First-principles data

Crystal  Symmetry  Theory  Result
LuAl3C3  P63/mmc  a photodiode's simulation (drift-diffusion, with HSE06's gap and AMSET on r2SCAN's bands)  bandwidth-efficiency product (BEP) 0.00 GHz; photodiode quantum efficiency (QE) at 670 nm 0.00 %
MgSnAsP  #24  r2SCAN+rVV10 with the gap of HSE06, with independent particles  max. principal RI (λ = 1550 nm) 3.05